P2/c GdTaO4(001) on Cmc21 Bi2GeO5(100) by r2SCAN+rVV10 with HSE06 band edges (remark: 4f levels left out; this method missed its lab check) => valence band lineup (film measured from the substrate) -0.09 eV, conduction band lineup (film measured from the substrate) 2.08 eV
Fm-3m PbS(100) on P3121 Te(10-10) by r2SCAN+rVV10 with HSE06 band edges (remark: this method missed its lab check) => valence band lineup (film measured from the substrate) 0.06 eV, conduction band lineup (film measured from the substrate) 0.01 eV
silicon carbide (100) [F-43m]/osmium diphosphide (101) heterointerface by r2SCAN+rVV10 with HSE06 band edges => valence band lineup (film measured from the substrate) -0.67 eV, conduction band lineup (film measured from the substrate) 0.18 eV
I-42d CaGeN2(001) on P-4m2 InGaP2(001) [zincblende (100)] by r2SCAN+rVV10 with HSE06 band edges (remark: this method missed its lab check) => valence band lineup (film measured from the substrate) -1.18 eV, conduction band lineup (film measured from the substrate) 1.05 eV
Bi2GeTe4(0001)/lithium oxide (111) heterointerface by r2SCAN+rVV10 with HSE06 band edges (remark: this method missed its lab check) => valence band lineup (film measured from the substrate) 0.39 eV, conduction band lineup (film measured from the substrate) -6.17 eV
molybdenum diselenide (0001)/bismuth telluride (0001) heterointerface by r2SCAN+rVV10 with HSE06 band edges => valence band lineup (film measured from the substrate) -0.06 eV, conduction band lineup (film measured from the substrate) 1.25 eV
Pnnm FeSe2(101) on Pnma YCuS2(100) by r2SCAN+rVV10 with HSE06 band edges => valence band lineup (film measured from the substrate) 0.36 eV, conduction band lineup (film measured from the substrate) -0.73 eV
SrMg2N2(0001)/4H silicon carbide (0001)A heterointerface by r2SCAN+rVV10 with HSE06 band edges => valence band lineup (film measured from the substrate) -0.85 eV, conduction band lineup (film measured from the substrate) -1.05 eV
silver gallium selenide (101)/magnesium germanium phosphide (101) heterointerface, coincidence cell 2 by hybrid DFT (HSE06) (remark: this method missed its lab check) => valence band lineup (film measured from the substrate) 0.20 eV
gallium arsenide (111)B/aluminum arsenide (111)A heterointerface, coincidence cell 3 by r2SCAN+rVV10 (remark: not checked against measurements) => valence band lineup (film measured from the substrate) 0.54 eV, conduction band lineup (film measured from the substrate) -0.21 eV; vs experimental value: the interface of AlAs with GaAs: valence band offset = 0.4 eV (in size, film, (110) face, GaAs grown on AlAs, MBE at 580 C); the interface of GaAs with AlAs: conduction band offset = 0.29 eV (AlAs's edge is the higher, 300 K)
bismuth telluride (0001)/cubic lanthanum aluminate (110) heterointerface by r2SCAN+rVV10 with HSE06 band edges => valence band lineup (film measured from the substrate) 2.16 eV, conduction band lineup (film measured from the substrate) -2.62 eV
zinc tin arsenide (100)/cadmium tin arsenide (100) heterointerface, coincidence cell 2 by r2SCAN+rVV10 (remark: not checked against measurements) => valence band lineup (film measured from the substrate) 0.11 eV